First-principles data

HSE06 gives the Te–vacancy complex (Te_P–V_Ga) in zinc blende GaP [F-43m] (charge -1, spin 1/2, about Cs symmetry, nucleus: P with 4 Ga at 2.36 to 2.38 Å, 3.79 Å from the atom with the most spin) (remark: the isotropic part lacks core polarization) a weakest principal phosphorus-31 hyperfine coupling of 25.9 MHz, a median-magnitude eigenvalue of A(³¹P) of 26.7 MHz and a largest-magnitude principal value of the ³¹P hyperfine tensor of 73.0 MHz. ωB97X-D3(BJ) predicts that the transition state of the gas-phase protolysis Pt(MeCp)(CH3)2I + HI → Pt(MeCp)(CH3)I2 + CH4 (singlet path, step 1 of 2) has an imaginary frequency magnitude of 1030 1/cm, a length of the additional Pt-H bond between the two reactants of 1.93 Å, a bond order (Mayer) of the additional Pt···H bonding interaction between the reactants of 0.16 and a net Hirshfeld charge on the first reactant moiety of 0.40 e. r2SCAN+rVV10 gives HfO2 (polar orthorhombic, Pca2_1) with Sr on 3.12% of cation sites and O-site vacancies of which 1.56% of O sites are compensating and 3.12% uncompensated (zero stress, single Hf31SrO61 SQS, homogeneous polarization switching via Pbcm, O ions crossing the cation planes) a transition-state cell volume normalised by the number of cation sites of 32.25 Å³ and a calculated E_gap (at the transition state) of 1.59 eV. PBEsol ΔSCF on r2SCAN+rVV10 geometries gives a C atom (in C12H29N3Ta; bonded to 3 H and C; 1.6 Å above the adsorbate-free surface's top heavy atom; one of 2 alike) of reacted Ta(NtBu)(NEt2)3 (split into C12H29N3Ta (on Si) and C4H10N (on Si)) on clean Si(100)-p(2×2) with buckled dimers (areal coverage of 0.42 per square nanometer) (remark: its lab check passed, but had no case like this; other products may be lower) a C 1s core-level binding energy (CLBE, from the surface's pre-adsorption vacuum level, aligned to one measured peak) of 289.51 eV. rev-vdW-DF2 gives the band of the rock of CH3 bonded to C (mixed with the C-C stretch of CH3 bonded to C; the 3rd highest in wavenumber of 3 such; 2 modes per cell) at the reacting site before the step O-SiH2(NHtBu)* + H2O → O-SiH2(OH)* + tBuNH2 (earlier: SiH2(NHtBu)2 binds at O-H and loses NHtBu as tBuNH2) on a-InGaZnO4 surface at a coverage of 6.9 OH/nm² (cell covering 1.2 square nanometres) (remark: such values missed their lab check in r2SCAN+rVV10; one small patch, and a learned potential made the glass) an intensity-weighted average harmonic wavenumber of 913 1/cm. r2SCAN on r2SCAN+rVV10 geometries predicts that the adsorbed product of the step O-H* + SiH3(NiPr2) → O-SiH3* + HNiPr2 on hydroxylated m-HfO2(-111) surface with terminal OH, bridging OH and H2O coverages of 2.3, 2.3 and 2.3 nm⁻² (areal coverage of 0.76 per square nanometer) (remark: the product may have lower forms) has a vacuum level with the adsorbate relative to that of the adsorbate-free surface of 0.00 eV. ωB97M-V/SMD//B3LYP-D4 predicts that the wet-etch reaction in which liquid water breaks the Si-Si bond of silicon modeled as a Si(OH)3-SiF3 cluster (associative mechanism in pure water, 3 extra explicit H2O, alternative to the lowest-energy path found) (remark: this method missed its lab check) has a Δ‡G at 25 °C (greatest increase from the reactants or any preceding local minimum) of 55.6 kJ/mol. r²SCAN gives Ni solute at the Σ = 27 (115)[1-10] symmetrical tilt boundary in face-centred cubic Cu (substitutional at Cu site, 1.0 solute atoms/nm²) (remark: may depend on the cell's size; the solute's site lies off the boundary plane) a nearest-neighbour Ni–Cu spacing (minimum) of 2.43 Å, a nickel solute charge by Bader partitioning of -0.09 e and a grain boundary expansion relative to the clean boundary, measured along the boundary normal of -0.01 Å. HSE06 gives Al_Ga + F near the interface of amorphous HfO2 on amorphous InGaZnO4 (a-InGaZnO4 side of interface 1, d = 2.9 Å) (remark: one site in one model; shallow levels aren't counted; its depth differs with its charge) an equilibrium trap charge state with E_F at E_v of a-InGaZnO4 of 1 e and a q at E_F = E_CBM of amorphous InGaZnO4 of -1 e. HSE06 predicts that a Zn atom occupying a Pb lattice site (Zn_Pb) in orthorhombic ZrPbO3 [Pbam] (at the 4g position with 4 O nearest neighbors at 2.50 Å on average) has an upper limit of the stable charge-state range of 2 e and a lowest stable charge state q of -2 e. r²SCAN predicts that layered hexagonal (held flat) AlN with Hf on 6.25% of the cation sites and compensating vacancies on 2.08% of the cation sites (clamped to the wurtzite phase's (0001) plane at -1% biaxial strain, one quasi-random Al44Hf3N48 cell) (remark: not checked against measurements) has a unit-cell edge length a of 3.111 Å and a c-axis lattice parameter of 4.572 Å. PBEsol predicts that diffusion of the interstitial N along the coincidence interface of tetragonal WSi2(110) with Si-terminated 3C-SiC(111) (4:9 coincidence cell, rotation angle 0.2°, SiC strained by -1.7% and -2.5%) (remark: the same calculation in r2SCAN missed its lab check; an idealized interface) has a defect segregation energy with respect to bulk WSi2 (negative = bound) of -3.55 eV. LAK ΔSCF on r2SCAN geometries predicts that an O atom (neighbours Zn at 1.84 Å (which has 4 O), Zn at 1.98 Å (4 O), Zn at 2.05 Å (5 O), In at 2.16 Å (6 O)) in amorphous oxide of In and Zn in the atomic ratio 1:5 (no defects, quench #3) (remark: not checked against measurements; a learned potential made the glass) has an O 1s core-level shift (CLS) from the mean O binding energy in the pristine film of -0.61 eV. r2SCAN+rVV10 predicts that the reaction H(g) → H(surface) on initially clean Nb(110) after adsorption of 19.6 H atoms per nm² (simulation cell with a 0.92 nm² cross-section parallel to the surface) (remark: this method missed its lab check) has an average reaction energy from zero to this coverage of -3.23 eV. PBE0-D3(BJ)/SMD//B3LYP-D4 with 12 explicit outer waters predicts that [Cr(C6H5O2)(H2O)4]2+ = [Cr(C6H4O2)(H2O)4]+ + H+ (aqueous) (ligand, in any protonation state: catecholate) (remark: the same calculation in ωB97M-V/SMD missed its lab check; the method's mean absolute error on like measurements is 2.2 log units) has an acidity constant pK_a at 25 °C of -0.5. r²SCAN gives the 8 Ga atoms in amorphous oxide with a metal composition of In:Ga:Zn = 5:1:3 (no defects, quench #6) (remark: not checked against measurements; a learned potential made the glass) a mean initial-state ΔE_B(Ga 1s) for the 4 sites with Ga–O coordination number 4 (zero at the mean of all Ga sites) of 0.10 eV and a mean initial-state ΔE_B(Ga 1s) for the 3 sites with Ga–O coordination number 5 (zero at the mean of all Ga sites) of -0.07 eV. r2SCAN-D4/SMD//B3LYP-D4 gives Si(GeH3)3-H + H2O2 + F⁻ in water, oxidation at the Si-H bond (cluster model of SiGe) (3 more explicit waters, c(etchant) = 1 mol/L, etchant preassembled, oxidation in multiple steps) (remark: this method missed its lab check; the change with temperature is unreliable) a base-10 logarithm of the per-bond Eyring rate in s⁻¹ at 80 °C and a pre-associated etchant concentration of 1 mol L⁻¹ of -1.5. r2SCAN+rVV10 gives the etch step H2O2(g) → H2O (near the surface, with no covalent bond to it) + O (on its neighbour Si and a further Si), with the surface's Si-Si parted (the first reaction of H2O2 near the Ge-Si back bond of (*Si)2(*SiH)GeH) on 2×1-reconstructed Si0.5Ge0.5(100) surface, one H per dimer atom (near the site: one Si atom starts bonded to Si at 2.35, Ge at 2.38, Ge at 2.40, Ge at 2.41 Å, 1.22 nm² cell) (remark: this method missed its lab check on barriers; another bond may react more easily; one random arrangement of the alloy) an activation barrier relative to the adsorbed state of 0.59 eV, a TS energy relative to separated reactants of 0.29 eV, a barrier height for the reverse reaction of 5.38 eV and an overall barrier (largest rise from any state to a later one) of 0.59 eV. r2SCAN+rVV10 predicts that the reaction Ge-Ge + H2 → Ge-H + H-Ge of one molecule with one Ge-Ge bond in amorphous GeSe (at one 2.5 Å bond picked for a low product, with the attacked Ge bonded to 3 Se and 1 Ge, and the leaving Ge to 4 Ge at angles of 82°, 107° and 112° to the bond, with the molecule beside it, before it reacts) (remark: a learned potential made the glass) has an attacked germanium to leaving germanium distance of 2.49 Å, a distance from the molecule-derived attacking H to the attacked Ge site of 2.85 Å, an attacking hydrogen–transferred hydrogen separation of 0.75 Å and a separation between the departing germanium and the hydrogen being transferred of 2.86 Å. HSE06 on r2SCAN+rVV10 geometries predicts that Hf0.5Zr0.5O2, tetragonal, S.G. P42/nmc (epitaxial constraint: polar phase (101), biaxial strain -3%, orientation of lowest energy for this phase, 1 SQS, Hf16Zr16O64) (remark: the same calculation in r2SCAN+rVV10 missed its lab check) has an energy relative to the polar orthorhombic Pca2_1 film of 41.5 meV per formula unit. HSE06 gives a substitutional Tc atom (Tc_C) in cubic diamond (C) (charge +1, spin 1, about Td symmetry, nucleus: C with 4 C at 1.52 to 1.54 Å, 5.06 Å from the atom with the most spin, mean of 12 alike) a smallest-magnitude principal value of the ¹³C hyperfine tensor of 0.43 MHz, a principal ¹³C hyperfine coupling constant of intermediate magnitude of 0.54 MHz, a principal ¹³C hyperfine coupling constant of largest magnitude of 0.99 MHz and a core contribution to A_iso(¹³C) of -0.04 MHz. r²SCAN predicts that the F–Sc complex (F_N–Sc_Ga) in hexagonal GaN (net charge 0 e) has a Ga Bader charge (one atom, 3.7 Å from the defect center) of 1.60 e and a N Bader charge (one atom, 3.7 Å from the defect center) of -1.62 e. r2SCAN + Kubo-Greenwood on PBEsol geometries gives Zr randomly substituted for Ta in cubic Ta [Im-3m] (c = 12.0/100 per lattice site, no phonons, direction-averaged) (remark: spin-orbit coupling, which is left out, would probably raise it) a residual resistivity ρ_0 of 12.2 uOhm cm and a ρ_res/c (c = defect concentration) of 1.0 μΩ cm per % of sites. PBEsol predicts that the band of the Si-O stretch of OH bonded to Si (mixed with the motion of the slab's own bonds; bend of OH bonded to Si; the higher in wavenumber of 2 such; 7 modes per cell) at the reacting site before the step Zr-O-H* + HfCl4 → Zr-O-HfCl3* + HCl (earlier: ZrCl4 binds at O-H and loses Cl as HCl, then H2O replaces the grafted group's Cl with OH, releasing HCl (three times)) on OH-terminated α-cristobalite SiO2(101) with 4.9 single Si-OH groups per nm² (cell covering 1.6 square nanometres) (remark: not checked against measurements) has an IR intensity per cell with the field normal to the surface of 480 km/mol. r2SCAN+rVV10 gives surface-hydroxylated m-ZrO2(-111) having 4.5 bridging hydroxyls (OH) per nm² and then taking up 0.8 HCl/nm² (simulation cell with a 1.33 nm² cross-section parallel to the surface) (remark: a rebuilt layer, which a real surface needn't reach; from a provisional projection) a Cl-Zr ICOHP (avg.), added Cl attached to 1 Zr of -3.10 eV and a mean ICOBI per Cl–Zr bond, added Cl with 1 Zr neighbors of 0.49. LAK on r2SCAN geometries gives InP (F-43m) with Ca on 3.12% of the In sites (6.1×10²⁰ cm⁻³) (periodic array of neutral dopants, at the undoped r2SCAN+rVV10 lattice, no spin-orbit coupling) (remark: not checked against measurements) an ε_v − ε_F of 0.136 eV and an E_CBM − E_F of 1.783 eV. HSE06 ΔSCF gives an O atom (bonded to 3 Si at 1.79 to 1.84 Å; 3.9 Å from the defect's centre; 4.8 Å into the amorphous SiO2 from the other interface) at an O vacancy (charge +2; 6.2 Å into the amorphous SiO2 from the interface) in a stack of layer of (001)-oriented m-HfO2 with an amorphous SiO2 underlayer (remark: atoms' shifts narrowly missed their lab check; one small model of the interface; includes a wider rearrangement of the stack; not converged with the cell's size) an O 1s chemical shift relative to the same atom in the absence of the defect of 2.45 eV. r2SCAN+rVV10 predicts that initially bare NbN(100) after substitution of 2.6 N per nm², each by 3 Cl (simulation cell with a 0.78 nm² cross-section parallel to the surface) (remark: from a provisional projection) has an avg. ICOHP (Nb–N back bonds, intact), before modification, surface Nb binding 1 added Cl of -3.80 eV and an avg. ICOHP (Nb–N back bonds, intact), after modification, surface Nb bound to 1 added Cl of -3.62 eV. r2SCAN on r2SCAN+rVV10 geometries gives a C atom (in C3H8N; bonded to 3 H and C) of the adsorbed product of the step Zr(NEtMe)4 → Zr(NEtMe)3* + NEtMe* on bare TiN (100) substrate (areal coverage of 0.86 per square nanometer) (remark: the product may have lower forms) a ground-state QTAIM charge of C of 0.04 e. HISS predicts that interstitial H near the interface of amorphous La2O3 on amorphous HfO2 (0.7 Å into the amorphous La2O3 from interface 1, bonded to 1 O at charge +1, bonded to 1 Hf + 2 La at charge -1) (remark: one site in one model; shallow levels aren't counted; its depth differs with its charge) has an equilibrium trap charge state with E_F at E_v of a-La2O3 of 1 e and a q at E_F = E_CBM of amorphous La2O3 of -1 e. rev-vdW-DF2 gives dissociation of adsorbed O2 into 2 adsorbed O atoms on Ir(211) at an O precoverage of 9.1 nm⁻² (1.09 nm² of surface per periodic cell) (remark: the layer has a lower arrangement that the search missed; the layer rearranges into a higher form than its reference, and a lower one may exist; the search may have missed a lower arrangement of the layer) an O–O separation in the transition state of the bond undergoing scission of 1.76 Å, an imaginary frequency of the transition state (magnitude, rigid slab) of 350 1/cm, a net Bader charge on the adsorbate in the activated complex of -0.84 e and a ZPE correction to the forward barrier of -0.03 eV. r²SCAN gives Hf on Co's site in CoSi2 [Fm-3m] a partial charge on hafnium from Bader analysis of 1.23 e, a μ(Hf) of 0 μB, a defect relaxation volume of 15.6 Å³, a nearest Hf–Si separation of 2.46 Å and a nearest Hf–Co separation of 3.09 Å.